Formula; Symmetry; Case; Theory; Result
tetragonal V-Rh compound V2Rh3; I4/mmm; -; DFT-r2SCAN; electronic DOS in a window of about ±0.2 eV centered on the Fermi energy 1.177 states/eV per atom
V5Mn4Cu; P4/mmm; -; r²SCAN+rVV10; electronic DOS in a window of about ±0.2 eV centered on the Fermi energy 0.520 states/eV per atom
tetragonal ordered LuSe0.8S0.2; I4/mmm; -1% biaxial strain in the (001) plane; DFT-HSE06; electronic DOS in a window of about ±0.2 eV centered on the Fermi energy 0.284 states/eV per atom
Nb5Mo; P4/mmm; +5.4% shear strain between [001] and [110]; DFT-r2SCAN; "electronic DOS in a window of about ±0.2 eV centered on the Fermi energy 1.135 states/eV per atom; strain energy 3.554 meV atom⁻¹; shear stress τ 1.430 GPa"
hexagonal ordered Ta0.5Nb0.5Pd3; P-6m2; -2% biaxial strain in the (11-20) plane; DFT-HSE06; electronic DOS in a window of about ±0.2 eV centered on the Fermi energy 0.388 states/eV per atom
orthorhombic Hf-Rh compound HfRh5; Cmmm; +1% biaxial strain in the (001) plane, other dimensions held; DFT-PBEsol; "electronic DOS in a window of about ±0.2 eV centered on the Fermi energy 1.180 states/eV per atom; strain energy 5.137 meV atom⁻¹; direction-averaged in-plane stress σip (positive for tension) 5.460 GPa"
monoclinic Pt-Mg-Ga compound Pt4MgGa5; Cm; +1% uniaxial strain along [001]; DFT-PBEsol; "electronic DOS in a window of about ±0.2 eV centered on the Fermi energy 0.262 states/eV per atom; strain energy 0.622 meV atom⁻¹; stress along the uniaxial loading direction (positive for tension) 1.214 GPa"
Nb7Mo; P4/mmm; +1.5% biaxial strain in the (110) plane, other dimensions held; DFT-r2SCAN; "electronic DOS in a window of about ±0.2 eV centered on the Fermi energy 1.325 states/eV per atom; direction-averaged in-plane stress σip (positive for tension) 5.352 GPa"